trigonal Mg6Pd2Zn in P-3m1, Ag at the Mg position (AgMg) (next to 3 Mg, 3 Pd and 1 Zn), site fraction 1/24 by DFT-PBEsol -> near-Fermi-level density of states (DOS, window half-width ≈ 0.4 eV) 0.298 states/eV per atom
tetragonal In3S4 in I41/amd by MS1 -> near-Fermi-level density of states (DOS, window half-width ≈ 0.4 eV) 0.324 states/eV per atom
orthorhombic Ru3CoNi2Al6 in Amm2 by DFT-PBEsol (remark: doubtful) -> near-Fermi-level density of states (DOS, window half-width ≈ 0.4 eV) 0.466 states/eV per atom
ZrNbRu2 in Fm-3m, neutral Zr-on-Ru antisite, 32-atom cell by BEEF-vdW -> near-Fermi-level density of states (DOS, window half-width ≈ 0.4 eV) 0.816 states/eV per atom
trigonal RhCu2 in P-3m1, Co at the Rh position (CoRh), site fraction 1/9 by DFT-HSE06 -> near-Fermi-level density of states (DOS, window half-width ≈ 0.4 eV) 0.373 states/eV per atom, spin polarization around the Fermi energy -17.54 %, net spin magnetisation per cell 4.075 μ_B, maximum local spin moment 2.297 μ_B
monoclinic TiPt3S3Se5 in Cm, Bi at the Se position (BiSe) (site 5 of 5), site fraction 1/10 by rVV10 (remark: doubtful: it relaxed to a cell whose proportions differ from the given one's by over 8%) -> near-Fermi-level density of states (DOS, window half-width ≈ 0.4 eV) 0.335 states/eV per atom
monoclinic Au8Al in C2/m by DFT-r2SCAN -> near-Fermi-level density of states (DOS, window half-width ≈ 0.4 eV) 0.294 states/eV per atom
triclinic ordered HfPtSe1.5Te2.5 in P1, Fe at the Pt position (FePt) (site 2 of 2), site fraction 1/4 by DFT-r2SCAN -> near-Fermi-level density of states (DOS, window half-width ≈ 0.4 eV) 0.249 states/eV per atom, spin polarization around the Fermi energy -10.91 %, net spin magnetisation per cell 1.727 μ_B, maximum local spin moment 2.145 μ_B
orthorhombic Mn5B3 in Fmmm by BEEF-vdW -> near-Fermi-level density of states (DOS, window half-width ≈ 0.4 eV) 0.752 states/eV per atom, spin polarization around the Fermi energy 41.17 %, maximum local spin moment 1.738 μ_B
SrAl12 in C2/m, Zn substituting for Al (site 3 of 3), 1 in 24 by DFT-PBEsol -> near-Fermi-level density of states (DOS, window half-width ≈ 0.4 eV) 0.417 states/eV per atom
monoclinic LaPd8Cu4 in C2/m, Cd at the Pd position (CdPd) (12-fold site), site fraction 1/16 by HISS -> near-Fermi-level density of states (DOS, window half-width ≈ 0.4 eV) 0.214 states/eV per atom
trigonal ordered PtSe1.6Te0.4 in P-3m1 by HSE06+D3(BJ) -> near-Fermi-level density of states (DOS, window half-width ≈ 0.4 eV) 0.218 states/eV per atom
CoNiW2P4 in P-3m1 by DFT-HSE06 -> near-Fermi-level density of states (DOS, window half-width ≈ 0.4 eV) 0.226 states/eV per atom
monoclinic Ti5Se8 in C2/m, neutral vacancy on the Se sublattice (VSe) (site 1 of 3), 26-atom supercell by GFN1-xTB (tight binding) (remark: doubtful: it relaxed to a cell whose proportions differ from the given one's by over 8%) -> near-Fermi-level density of states (DOS, window half-width ≈ 0.4 eV) 2.622 states/eV per atom
TiMoSe4, As at the Se position (AsSe) (next to 1 Mo and 2 Ti) in a sheet, 12.5% As doping by WC -> near-Fermi-level density of states (DOS, window half-width ≈ 0.4 eV) 0.708 states/eV per atom
monoclinic ordered Sn0.4Ge0.6 in C2/m, Si at the Ge position (SiGe) (site 2 of 3), site fraction 1/18 by AM05 -> near-Fermi-level density of states (DOS, window half-width ≈ 0.4 eV) 0.125 states/eV per atom
trigonal V10Ge7 in P-31m, Al at the Ge position (Al_Ge) (6-fold site), 7.14% Al doping by DFT-PBEsol -> near-Fermi-level density of states (DOS, window half-width ≈ 0.4 eV) 0.784 states/eV per atom
NbCo2Ga in Fm-3m, Sn substituting for Ga, 1 in 8 by DFT-PBEsol -> near-Fermi-level density of states (DOS, window half-width ≈ 0.4 eV) 0.551 states/eV per atom, spin polarization around the Fermi energy -11.21 %, net spin magnetisation per cell 16.87 μ_B, maximum local spin moment 1.061 μ_B
Pd2Au5Zn in Pbam by DFT (LDA) -> near-Fermi-level density of states (DOS, window half-width ≈ 0.4 eV) 0.294 states/eV per atom
triclinic CuI3 in P-1, neutral O interstitial (O_i), 32-atom supercell by HSE12s -> near-Fermi-level density of states (DOS, window half-width ≈ 0.4 eV) 0.401 states/eV per atom
In13Bi3 in Amm2 by DFT (LDA) -> near-Fermi-level density of states (DOS, window half-width ≈ 0.4 eV) 0.476 states/eV per atom
HfTiIr2Co2Zn2 in P-4m2, Mg substituting for Ti, 1 in 4 by DFT-HSE06 -> near-Fermi-level density of states (DOS, window half-width ≈ 0.4 eV) 0.198 states/eV per atom
ScRhCuSi2 in I-4m2 by DFT-HSE06 -> near-Fermi-level density of states (DOS, window half-width ≈ 0.4 eV) 0.452 states/eV per atom
cubic Y6Pt13Ga4 in Im-3m, Ag at the Pt position (AgPt) (6-fold site), site fraction 1/26 by DFT-r2SCAN -> near-Fermi-level density of states (DOS, window half-width ≈ 0.4 eV) 0.391 states/eV per atom
monoclinic ordered PtSe1.5Te0.5 in P2/m by DFT (LDA) -> near-Fermi-level density of states (DOS, window half-width ≈ 0.4 eV) 0.328 states/eV per atom
tetragonal Ta5Nb4Pd in P4/mmm, neutral Pd-on-Nb antisite (PdNb) (8-fold site), 40-atom supercell by DFT-r2SCAN -> near-Fermi-level density of states (DOS, window half-width ≈ 0.4 eV) 0.959 states/eV per atom
orthorhombic Ag2CuAl2 in Imm2, neutral Cu-on-Ag antisite (CuAg) (next to 6 Ag, 2 Al and 4 Cu), 35-atom supercell by DFT-PBEsol -> near-Fermi-level density of states (DOS, window half-width ≈ 0.4 eV) 0.307 states/eV per atom
LaCo2 in Fd-3m, Rh substituting for Co, 6.25% Rh by DFT-HSE06 -> near-Fermi-level density of states (DOS, window half-width ≈ 0.4 eV) 0.476 states/eV per atom, spin polarization around the Fermi energy -20.61 %, net spin magnetisation per cell 11.63 μ_B, maximum local spin moment 1.382 μ_B
Hf2Se3 in P21/m, neutral Hf vacancy (site 1 of 2), 30-atom cell by DFT-PBEsol (remark: doubtful: it relaxed to a cell whose proportions differ from the given one's by over 8%) -> near-Fermi-level density of states (DOS, window half-width ≈ 0.4 eV) 0.404 states/eV per atom
cubic dipalladium silicide (Pd2Si) in Fm-3m, As at the Si position (AsSi), site fraction 1/8 by optB88-vdW -> near-Fermi-level density of states (DOS, window half-width ≈ 0.4 eV) 0.497 states/eV per atom
tetragonal TiNbMoGa in P4mm, Ge at the Ga position (GeGa), site fraction 1/8 by OFR2 -> near-Fermi-level density of states (DOS, window half-width ≈ 0.4 eV) 0.528 states/eV per atom
monoclinic Mo3Ti2S5Se5 in Cm by DFT-r2SCAN -> near-Fermi-level density of states (DOS, window half-width ≈ 0.4 eV) 0.367 states/eV per atom